Computed values

With r²SCAN, we obtain for a (1-10)-oriented surface of YIn7Ge7O24(CO4) in P1, No. 1 a surface energy of 1.05 J m-2.

Calculations on the (110) surface of B2 HfCo in Pm-3m with r²SCAN yield a surface energy of 2.24 J m-2.